Computed values

With r²SCAN, we obtain for thortveitite-type Cd2As2O7 in C2/m a ρ of 5.34 g cm⁻³, a decomposition energy (negative if stable) of 7 meV atom⁻¹ and a crystal binding energy relative to isolated atoms of 3.94 eV atom⁻¹.

Calculations on Cu$_{2}$TiF$_{6}$ in P$\bar{3}$1m, no. 162 with r2SCAN+rVV10 yield a ρ of 4.61 g cm⁻³, a decomposition energy (negative if stable) of 110 meV atom⁻¹ and a crystal binding energy relative to isolated atoms of 4.61 eV atom⁻¹.

Calculations on W$_{4}$TcP$_{5}$ in C2, no. 5 with r²SCAN yield a ρ of 11.44 g cm⁻³ and a decomposition energy (negative if stable) of 16 meV atom⁻¹.

Calculations on BaLuInO4 in Pnma with r2SCAN+rVV10 yield a ρ of 8.13 g cm⁻³, a decomposition energy (negative if stable) of 4 meV atom⁻¹ and a crystal binding energy relative to isolated atoms of 5.92 eV atom⁻¹.

With r2SCAN+rVV10, we obtain for LiNbO3-type ZnSnO$_{3}$ in R3c, no. 161 a ρ of 6.91 g cm⁻³, a decomposition energy (negative if stable) of 23 meV atom⁻¹ and a crystal binding energy relative to isolated atoms of 4.55 eV atom⁻¹.

Calculations on ordered In$_{0.5}$Al$_{0.5}$F$_{3}$ in R$\bar{3}$, no. 148 with r²SCAN yield a ρ of 4.26 g cm⁻³, a decomposition energy (negative if stable) of 0 meV atom⁻¹ and a crystal binding energy relative to isolated atoms of 4.75 eV atom⁻¹.

Calculations on ThNF in R$\bar{3}$m, no. 166 with vdW-DF3-opt2 yield a ρ of 9.40 g cm⁻³ and a decomposition energy (negative if stable) of -111 meV atom⁻¹.

Calculations on Zn$_{2}$GaSe$_{3}$Br in Pm, no. 6 with r2SCAN+rVV10 yield a ρ of 5.03 g cm⁻³, a decomposition energy (negative if stable) of 32 meV atom⁻¹ and a crystal binding energy relative to isolated atoms of 3.09 eV atom⁻¹.

With r2SCAN+rVV10, we obtain for TeClF5 in P1 a ρ of 3.63 g cm⁻³, a decomposition energy (negative if stable) of 9 meV atom⁻¹ and a crystal binding energy relative to isolated atoms of 3.13 eV atom⁻¹.

Calculations on Th2TlC2Te2 in C2/m with r²SCAN yield a ρ of 8.49 g cm⁻³, a decomposition energy (negative if stable) of 25 meV atom⁻¹, a crystal binding energy relative to isolated atoms of 5.65 eV atom⁻¹ and a density of states at the Fermi energy of 0.22 per eV per atom.

With r²SCAN, we obtain for YBiF$_{6}$ in Pmn2$_{1}$, no. 31 a ρ of 6.47 g cm⁻³, a decomposition energy (negative if stable) of 4 meV atom⁻¹ and a crystal binding energy relative to isolated atoms of 5.00 eV atom⁻¹.

Calculations on RhTeI in P3m1 with vdW-DF-cx yield a ρ of 7.50 g cm⁻³, a decomposition energy (negative if stable) of 17 meV atom⁻¹ and a density of states at the Fermi energy of 0.27 per eV per atom.

Experiment gives Hg3Te2Cl2 (I213) a density of 7.12 g/cm³ (powder). With r²SCAN, we obtain for Hg3Te2Cl2 in I213 a ρ of 7.28 g cm⁻³, a decomposition energy (negative if stable) of -47 meV atom⁻¹ and a crystal binding energy relative to isolated atoms of 1.75 eV atom⁻¹.

With r2SCAN+rVV10, we obtain for Th$_{3}$BS in P3m1, no. 156 a ρ of 9.61 g cm⁻³, a decomposition energy (negative if stable) of 192 meV atom⁻¹, a crystal binding energy relative to isolated atoms of 6.54 eV atom⁻¹ and a density of states at the Fermi energy of 0.68 per eV per atom.

Calculations on the terbium nickel arsenide TbNi2As2 in Pnma (NSP calculation) with r²SCAN yield a ρ of 8.43 g cm⁻³ and a density of states at the Fermi energy of 0.519 per eV per atom.

In experiments on WAl12 (Im-3), the density is 3.869 g/cm³ (X-ray). With r²SCAN, we obtain for WAl$_{12}$ in Im$\bar{3}$, no. 204 a ρ of 3.94 g cm⁻³, a decomposition energy (negative if stable) of 17 meV atom⁻¹, a crystal binding energy relative to isolated atoms of 3.99 eV atom⁻¹ and a density of states at the Fermi energy of 0.27 per eV per atom.